First-principles data

Crystal	Space group	Case	Theory	Remark	Result
Si5CGe4	R3m	(11-20) surface, 5.6 Å film	DFT (r2SCAN)	doubtful: it includes the strain energy of another functional's geometry	γ_surf 0.97 J m⁻²
HfNbCN	P3m1	(11-20) surface, 7.7 Å film	DFT-PBE	-	theoretical band-gap energy 0.00 eV